Calculated properties

When monocalcium silicate (CaSiO3) [C2/m, monoclinic] is calculated with r2SCAN meta-GGA, the m_e* is 0.50 m_e.

We ran r2SCAN meta-GGA on RbPaNpO6 [Imma] and found that its m_e* is 4.40 m_e.

When CaBi4Si3O13 [P63, hexagonal] is calculated with r2SCAN meta-GGA, the m_e* is 2.40 m_e.

When Li3CaReN3 [R-3] is calculated with r2SCAN meta-GGA, the m_e* is 1.00 m_e.

We ran r2SCAN meta-GGA on cupric selenite (CuSeO3) [P21/c, monoclinic] and found that its m_e* is 6.60 m_e.

We ran r2SCAN meta-GGA on K2Ti2O3Se2 [C2/m, monoclinic] and found that its m_e* is 5.20 m_e.

When CaGe2VO7 [C2, monoclinic] is calculated with r2SCAN+U, the m_e* is 8.80 m_e.

We ran r2SCAN meta-GGA on SrCrOsO6 [P312, trigonal] and found that its m_e* is 1.20 m_e.

We ran r2SCAN meta-GGA on Na2InGaF6 [R3, rhombohedral] and found that its m_e* is 0.80 m_e.

We ran r2SCAN meta-GGA on KGaSiO4 [P31c, trigonal] and found that its m_e* is 0.49 m_e.

We ran r2SCAN meta-GGA on Ag3RuF7 [Cm, monoclinic] and found that its m_e* is 6.00 m_e.

We ran r2SCAN+U on nickel titanium oxide (NiTiO3) [P1, triclinic] and found that its m_e* is 12.00 m_e.

We ran r2SCAN+rVV10 on FrVS2 [C2/c, monoclinic] and found that its m_e* is 1.80 m_e.

We ran r2SCAN meta-GGA on Na2CdSiO4 [I-4, tetragonal] and found that its m_e* is 0.45 m_e.

When KTbCr2O8 [P212121, orthorhombic] is calculated with r2SCAN meta-GGA, the m_e* is 23.00 m_e.

When Zn2O(SO4) [C2/m, monoclinic] is calculated with r2SCAN meta-GGA, the m_e* is 0.44 m_e.